Q: What does GGA-PBEsol give for a neutral Te-site vacancy (site 3 of 4) in Zn3STe2 in P3m1, trigonal (36-atom cell)?
A: The mean outward shift of the defect site's first shell of neighbours is -0.404 Å and the largest shift of a host atom is 0.688 Å.